Computed values

compound  symmetry  case  theory  remark  result
TiN(111) capped by a complete NH layer occupying the next N layer's sites  -  reaction N-H* + SiCl4 → N-SiCl3* + HCl (first ligand exchange), 0.93 nm² slab cell  r2SCAN+rVV10  this method missed its lab check on barriers; a higher saddle may lie on the way  activation energy with respect to the adsorbed reactant 1.20 eV; E_TS relative to separated reactants 0.80 eV; activation energy of the reverse reaction starting from the adsorbed products 1.68 eV; overall barrier height, largest energy difference between any state and a later, higher one, counting desorption 1.20 eV
Re on Mo's site beside O on Te's site in free-standing monolayer 2H-MoTe2  -  -  rev-vdW-DF2  not checked against measurements  formation energy when neutral (from hcp Re, O2 gas, bcc Mo and solid Te) -0.37 eV
amorphous indium-gallium oxide (1:1 In:Ga)  -  Ga atom (bonded to 5 O; to 4 O without the defect; 3.33 Å from the defect) at an O vacancy (charge +2; the missing O was bonded to 2 In and 1 Ga; nearest metals In at 2.3 Å, In at 2.4 Å, Ga at 3.3 Å, In at 3.4 Å and In at 3.6 Å)  HSE06 on r2SCAN geometries  such values missed their lab check; a learned potential made the glass  ⁷¹Ga quadrupolar coupling constant C_Q 29.7 MHz
reaction Mo(CH2CHCH2)Cp(CO)2* → MoCp(CO)2* + CH2CHCH2* on Mo(110) precovered with 9.1 CO per nm²  -  simulation cell of 1.75 nm² in the surface plane  harmonic transition-state theory on RPBE//rev-vdW-DF2  the barrier may be far too high, as the path may not begin at the reactant's lowest pose; any barrier to entering the layer is left out; may be too fast, as any rise to the separated fragments isn't counted  log10 of the reactive sticking coefficient at 300 °C, neglecting site blocking by the layer -28.2
α-cristobalite SiO₂(101) at a hydroxyl coverage of 4.9 nm⁻² (one OH per silanol Si)  -  reaction O-GaEt2* + N2O → O-GaEt(OEt)* + N2 (oxidant's insertion; following O-H* + GaEt3 → O-GaEt2* + C2H6; the grafted Ga is bonded to one O and one OH of the surface), periodic cell with a 1.63 nm² cross section  transition-state theory on r2SCAN+rVV10  not checked against measurements  common logarithm of the rate coefficient in s⁻¹ for reaction from the adsorbed state at T = 300 °C -2.9; common logarithm of the rate coefficient in s⁻¹ for reaction from the adsorbed state at T = 400 °C -0.5
β-silicon nitride  P6₃/m, No. 176  pair made of a N monovacancy and a P-on-Si substitution, N site with 3 Si ligands, mean bond length 1.74 Å, net spin moment 0 μB when the charge is -2 and 1 μB when it is -3  r²SCAN  it has rearranged away from the named sites; such values missed their lab check  E_rel (q = -2, from the q = -3 geometry) 1.03 eV; dimensionless Huang–Rhys coupling constant S for the defect relaxing in charge state -2 from its charge -3 geometry 21; ħΩ (charge -2, -2/-3 configuration coordinate) 42 meV; E_rel (q = -3, from the q = -2 geometry) 1.55 eV; dimensionless Huang–Rhys coupling constant S for the defect relaxing in charge state -3 from its charge -2 geometry 57; ħΩ (charge -3, -2/-3 configuration coordinate) 24 meV
amorphous indium-gallium oxide (1:5 In:Ga)  -  O atom (neighbours Ga at 1.87 Å (which has 4 O), Ga at 1.88 Å (5 O), Ga at 1.91 Å (5 O)), defect-free, melt-quenched sample 7  r²SCAN  not checked against measurements; a learned potential made the glass  initial-state O 1s core-level binding energy shift relative to the O average in the defect-free film 0.52 eV
hexagonal gallium(III) nitride (GaN)  P6₃mc, No. 186  Cd substituting for Ga at a c-type threading screw dislocation (TSD), Burgers vector b = [0001], ξ ∥ [0001], most stable core structure found, defect spacing of 10.4 Å along the dislocation line  r²SCAN  not checked against measurements  Fermi level above the bulk VBM at which the defect at the core changes between charge states 0 and -1 1.24 eV; Fermi level above the bulk VBM at which the defect in the bulk changes between charge states 0 and -1 0.22 eV
an N vacancy near the interface of amorphous Al2O3 on amorphous Si3N4  -  0.3 Å into the amorphous Si3N4 from interface 1, total charge +1, reaction: among the atoms of the N vacancy + H2, a step that breaks Si-Si, Al-O, Al-O and H-H and forms Si-H, Si-H, Al-O and Al-H  HISS + transition-state theory with a kT/h prefactor  one path at one site in one model; a more direct path may be much lower; not checked against measurements  order of magnitude, log10(k/s⁻¹), of the forward rate with zero-point vibrational energy correction at 125 °C 4.0; order of magnitude, log10(k/s⁻¹), of the forward rate with zero-point vibrational energy correction at 400 °C 7.9; common logarithm of the zero-point-corrected back-reaction rate in s⁻¹ at 125 °C -4.0; common logarithm of the zero-point-corrected back-reaction rate in s⁻¹ at 400 °C 3.2
hexagonal tantalum mononitride (TaN)  P6̄m2, No. 187  Fe interstitial  r²SCAN  -  Fe Bader charge -0.39 e; local magnetic moment on Fe 0 μB; defect relaxation volume 14.0 Å^3; d_min(Fe-N) 1.86 angstrom; d_min(Fe-Ta) 2.25 angstrom
anatase TiO₂(101), bare  -  reaction AlMe2(OiPr) → AlMe(OiPr)* + Me* (dissociative adsorption), periodic cell with a 1.16 nm² cross section  transition-state theory on rev-vdW-DF2//r2SCAN+rVV10  r2SCAN+rVV10 missed its lab check on barriers; a lower path may exist  common logarithm of the rate coefficient in s⁻¹ for reaction from the adsorbed state at T = 100 °C 2.8; common logarithm of the rate coefficient in s⁻¹ for reaction from the adsorbed state at T = 200 °C 5.1; common logarithm of the rate coefficient in s⁻¹ for reaction from the adsorbed state at T = 300 °C 6.6; common logarithm of the rate coefficient in s⁻¹ for reaction from the adsorbed state at T = 400 °C 7.6
orthorhombic zirconium disilicide (ZrSi₂)  Cmcm, No. 63  freestanding [001]-oriented nanowire, 0.93 nm in diameter,, 15 atoms per unit cell, composition Zr₅Si₁₀  r²SCAN  -  N_broken/N_bulk for bonds no longer than 3.27 Å in the ideal cut 28 %; fraction of undercoordinated atoms in the ideal bulk-cut structure 73 %
clean InAs(001)-β2(2×4)  -  reaction SiH4(g) → SiH3* + H* (dissociative adsorption) at the two atoms of one dimer (bare As and bare As), the dimer is a top one, 2.96 nm² cell  r2SCAN+rVV10  -  transition-state interatomic distance of the Si–As bond made in the reaction 2.47 angstrom; transition-state interatomic distance of the H–As bond made in the reaction 1.82 angstrom; d(Si–H) at the TS (bond cleaved) 1.83 angstrom; minimum possible magnitude of the imaginary frequency at the saddle point 418 cm^-1
(001)-oriented SnF₄ surface  -  reaction Sn* + F* + SiBr4(g) → SnBr* + SiFBr3(g) at a top Sn atom (originally bonded to 6 F), lateral cell area of 1.65 nm²  ωB97M-V//r2SCAN+rVV10  not checked against measurements  ligand uptake energy (negative = exothermic) -1.09 eV
cubic In₃AlAs₄  P4̄3m, No. 215  Ca-on-In substitution, ordered alloy, under the most favorable growth conditions for the defect, Δμ_Ca = -2.58 eV and Δμ_In = -0.67 eV relative to the elemental phases  r2SCAN+rVV10 with HSE06 band edges  not checked against measurements  formation energy in the 0 charge state with the Fermi level at the valence band maximum 2.04 eV; formation energy in the -1 charge state with the Fermi level at the valence band maximum 2.17 eV; E_form (E_F at midgap) 1.65 eV
aluminum nitride (AlN)  -  pair made of a Zn-on-Al substitution and a Li-on-Al substitution, charge -1, spin 1, about Cs symmetry, nucleus: N with 2 Al at 1.86 Å, 1 Zn at 1.98 Å and 1 Li at 2.15 Å, 3.49 Å from the atom with the most spin  r2SCAN on HSE06 geometries  -  ¹⁴N quadrupole coupling constant e²qQ/h 4.94 MHz; Voronoi spin population of the atom 0.688 electrons